First-principles data

Calculations on tellurium incorporated on the tin sublattice (Te_Sn) in orthorhombic strontium tin oxide (Sr₂SnO₄) in #64 (substituted fraction x = 1/4) with PBEsol yield a substitution energy E_sub of 2.78 eV.
Calculations on calcium incorporated on the sodium sublattice (Ca_Na) in trigonal sodium gallium silicide (NaGaSi) in #164 (substituted fraction x = 1/18) with r2SCAN yield a substitution energy E_sub of -1.02 eV.
With PBEsol, we obtain for hafnium incorporated on the zirconium sublattice (Hf_Zr) in rhombohedral intermetallic Zr₂FeAl₃ in #166 (substituted fraction x = 1/8) a substitution energy E_sub of 0.12 eV.
Calculations on substitutional beryllium (Be_Co) in α-Co in #194 (substituted fraction x = 1/36) with r2SCAN+rVV10 (remark: doubtful: it includes the strain energy of another functional's geometry) yield a substitution energy E_sub of 0.07 eV.
Calculations on Ta substituting for W in WTi2SiC4 in P3m1 (1 in 4) with r2SCAN+rVV10 yield a substitution energy E_sub of -1.47 eV.
With PBEsol, we obtain for Ga substituting for In (site 1 of 2) in BaIn2O4 in P21/m (1 in 8) a substitution energy E_sub of -0.27 eV.
Calculations on aluminum incorporated on the thallium sublattice (Al_Tl) in rhombohedral lithium silver thallium chloride (Li₂AgTlCl₆) in #146 (substituted fraction x = 1/4) with r2SCAN+rVV10 yield a substitution energy E_sub of -3.42 eV.
With HSE06, we obtain for scandium incorporated on the zirconium sublattice (Sc_Zr) in trigonal intermetallic Hf₃Zr₃FeBi₂ in #157 (substituted fraction x = 1/9) a substitution energy E_sub of -0.72 eV.
Calculations on nickel incorporated on the platinum sublattice (Ni_Pt) in tetragonal intermetallic MgPtIn₄ in #140 (substituted fraction x = 1/4) with AM05 (remark: doubtful: it includes the strain energy of another functional's geometry) yield a substitution energy E_sub of 1.21 eV.
Calculations on tin incorporated on the indium sublattice (Sn_In) in rhombohedral intermetallic BaCu₂In in #166 (substituted fraction x = 1/8) with MACE-MPA-0 (machine-learned potential) yield a substitution energy E_sub of -0.41 eV.
Calculations on I substituting for Te in SrPdTe in P63/mmc (1 in 18) with r2SCAN (remark: doubtful) yield a substitution energy E_sub of 1.58 eV.
With r2SCAN, we obtain for indium incorporated on the lead sublattice (In_Pb) in alpha-PbO₂ (substituted fraction x = 1/8) a substitution energy E_sub of -0.24 eV.
With HSE06+D3(BJ), we obtain for Sb substituting for S (site 1 of 7) in Ta2Sn2S7Se in P3m1 (1 in 28) a substitution energy E_sub of 2.58 eV.
With vdW-DF-cx, we obtain for selenium incorporated on the arsenic sublattice (Se_As) (next to 4 In) in monoclinic In₃Ga₂As₂Sb₃ in #5 (substituted fraction x = 1/6) (remark: doubtful: it includes the strain energy of another functional's geometry) a substitution energy E_sub of -0.15 eV.
Calculations on scandium incorporated on the niobium sublattice (Sc_Nb) (site 4 of 4) in cubic intermetallic Nb₁₅Rh in #221 (substituted fraction x = 1/30) with HSE06 (remark: doubtful: it includes the strain energy of another functional's geometry) yield a substitution energy E_sub of 0.71 eV.
Calculations on cobalt incorporated on the iron sublattice (Co_Fe) in tetragonal potassium iron oxide (KFeO₂) in #122 (substituted fraction x = 1/8) with HSE06 yield a substitution energy E_sub of 1.20 eV.
With r2SCAN, we obtain for selenium incorporated on the bromine sublattice (Se_Br) in trigonal cesium lithium iridium bromide (Cs₂LiIrBr₆) in #164 (substituted fraction x = 1/18) a substitution energy E_sub of 1.78 eV.
With PET-OMat-S (machine-learned potential), we obtain for antimony incorporated on the lead sublattice (Sb_Pb) (site 1 of 6) in trigonal Pb₆SSe₂Te₃ in #156 (substituted fraction x = 1/18) a substitution energy E_sub of 0.95 eV.
With HSE06, we obtain for arsenic incorporated on the tin sublattice (As_Sn) in 2H-SnS₂ (substituted fraction x = 1/9) (remark: doubtful: it includes the strain energy of another functional's geometry) a substitution energy E_sub of 2.10 eV.
Calculations on titanium incorporated on the tungsten sublattice (Ti_W) in tetragonal intermetallic WMo₅Al₂ in #115 (substituted fraction x = 1/4) with r2SCAN yield a substitution energy E_sub of -0.66 eV.
With PBEsol, we obtain for phosphorus incorporated on the oxygen sublattice (P_O) (next to 2 Ca and 3 Ti) in orthorhombic calcium titanium oxide (CaTi₂O₄) in #63 (substituted fraction x = 1/24) a substitution energy E_sub of 6.51 eV.
With HSE06, we obtain for Nb substituting for W in TiV4W in F-43m (1 in 4) (remark: doubtful: it includes the strain energy of another functional's geometry) a substitution energy E_sub of 0.46 eV.
Calculations on tungsten incorporated on the niobium sublattice (W_Nb) in L12 NbRu₃ in #221 (substituted fraction x = 1/8) with r2SCAN yield a substitution energy E_sub of 0.50 eV.
With r2SCAN+SOC, we obtain for hafnium incorporated on the zirconium sublattice (Hf_Zr) (18-fold site) in hexagonal zirconium ruthenium silicide (Zr₂Ru₁₂Si₇) in #174 (substituted fraction x = 1/4) (remark: doubtful: it includes the strain energy of another functional's geometry) a substitution energy E_sub of 0.34 eV.